transition-state theory on ωB97M-V//r²SCAN+rVV10 run on amorphous SiO2 with 4.1 OH per nm², reaction OH* + AcOH → OAc* + H2O (AcOH = acetic acid), 1.45 nm² cell, gas at 10 Pa (remark: not checked against measurements; one patch of a glass that a learned potential made; the slab has a lower form) finished: Arrhenius activation energy of the gaseous product's desorption step, 250 °C = 0.39 eV, common logarithm of k_des in s⁻¹ for the volatile product at 250 °C = 11.7